Compound; Symmetry; Theory; Longitudinal elastic wave velocity of the polycrystalline aggregate [km s⁻¹]; v_t (polycrystal) [km s⁻¹]; Elastic Debye temperature [K]
BiHfTaO6; Pna21; r²SCAN, from the elastic constants; 4.84; 2.82; 392
ThNi2Ir3; P6/mmm; r²SCAN, from the elastic constants; 4.81; 2.47; 326
Rb2PbCl6; Fm-3m; r²SCAN, from the elastic constants; 2.56; 1.42; 150
AlSi3C3N; P3m1; r²SCAN, from the elastic constants; 11.90; 7.40; 1109